At the r²SCAN level, LiNbO3-type ZnSnO$_{3}$ shows an elastic stiffness constant C$_{11}$ of 335 GPa, an elastic stiffness constant C$_{12}$ of 157 GPa, an elastic stiffness constant C$_{13}$ of 128 GPa, an elastic stiffness constant C$_{33}$ of 272 GPa, an elastic stiffness constant C$_{44}$ of 78.5 GPa and an elastic stiffness constant C$_{14}$ of 0.9 GPa.

At the r²SCAN level, the lanthanum cobalt silver nitride La$_{2}$CoAgN (space group P4/mmm) (remark: metallic, and in good metals electrons carry most of the heat) shows a K/μ of 2.25, a longitudinal sound velocity v$_{L}$ of 4.44 km s⁻¹, a transverse sound velocity of 2.35 km s⁻¹, a Debye-averaged speed of sound of 2.62 km s⁻¹, a Θ$_{D}$ of 285 K and a κ$_{L}$,min of 0.68 W/m·K.

According to r²SCAN, the rubidium copper palladium fluoride RbCuPdF$_{5}$ (space group Imma) has a shortest Cu–F bond length of 1.91 Å, a shortest Pd–F bond length of 1.98 Å and a shortest Rb–F bond length of 2.79 Å.

At the r2SCAN+rVV10 level, C18H20N2O14S2 (space group P-1) shows an atomic volume of 9 Å³ per atom.

According to r2SCAN+rVV10, C$_{5}$H$_{11}$NO$_{5}$S (space group P$\bar{1}$) has a nitrogen electric field gradient (V$_{zz}$) of -10.1 ×10²¹ V/m², an EFG asymmetry parameter η at the N site of 0.37, a modulus of the nitrogen nuclear quadrupole coupling e²Qq/h of 4.99 MHz, a highest NQR transition frequency for N of 4.20 MHz, a sulfur electric field gradient (V$_{zz}$) of 5.96 ×10²¹ V/m² and an EFG asymmetry parameter η at the S site of 0.45.

At the r²SCAN level, the Hf-Fe-Ir compound Hf$_{6}$Fe$_{5}$Ir (space group Cmmm) shows a maximum sphere-projected spin moment of 1.32 μ_B.

According to r2SCAN+rVV10, the tin telluride SnTe$_{2}$ (space group P6$_{3}$mc) has an absorption cross section per unit volume of a small sphere in water from 400 to 700 nm of 15 μm²/μm³ and an absorption cross section per unit volume of a small sphere in water from 700 to 1350 nm of 4.5 μm²/μm³.

At the r²SCAN level, the strontium palladium boride SrPd$_{3}$B (space group Pm$\bar{3}$m) shows an average Bader volume per Sr atom of 16.1 Å^3, an average Bader volume per Pd atom of 19.6 Å^3 and an average Bader volume per B atom of 7.9 Å^3.